{"compound": "AlH(acac) adsorbed on Al-terminated θ-CuAl2(001)", "system": "acac: acetylacetonate", "method": "rev-vdW-DF2", "remark": "the surface itself rearranges", "d_Al–H of the adsorbed species [Å]": 1.59}
{"compound": "AlH(CH3)I adsorbed on Al-terminated γ-TiAl(110)", "method": "rev-vdW-DF2", "remark": "some starts fell apart, so it may be short-lived", "d_Al–H of the adsorbed species [Å]": 1.80, "d_Al–I of the adsorbed species [Å]": 2.84}